An ultrathin sheet of As<sub>2</sub>S<sub>3</sub> was studied in DFT (LDA), where its valence band maximum below the vacuum level equals 5.5 eV.
Within DFT-HSE06, an ultrathin sheet of ordered ZrS<sub>1.5</sub>Se<sub>0.5</sub> (-0.8% in-plane biaxial strain) is found to have a valence band maximum below the vacuum level of 7.3 eV.
Within DFT-PBE, a sheet of SnSSe (remark: doubtful) is found to have a valence band maximum below the vacuum level of 6.8 eV.
An ultrathin sheet of GeSnS<sub>2</sub>Se<sub>2</sub> (-2.4% uniaxial strain along the shortest lattice vector) was studied in DFT (LDA), where its valence band maximum below the vacuum level equals 5.9 eV.
An ultrathin sheet of TaReSe<sub>4</sub> was studied in DFT-r2SCAN, where its valence band maximum below the vacuum level equals 5.4 eV.
An ultrathin sheet of WMoSe<sub>3</sub>Te was studied in DFT-r2SCAN (remark: doubtful), where its valence band maximum below the vacuum level equals 5.5 eV.
A sheet of InGaSSe (-0.5% biaxial strain in its plane) was studied in DFT-PBEsol (remark: doubtful), where its valence band maximum below the vacuum level equals 5.7 eV.
A sheet of VS2 (+2.4% biaxial strain in its plane) was studied in DFT-r2SCAN (remark: doubtful), where its valence band maximum below the vacuum level equals 5.8 eV.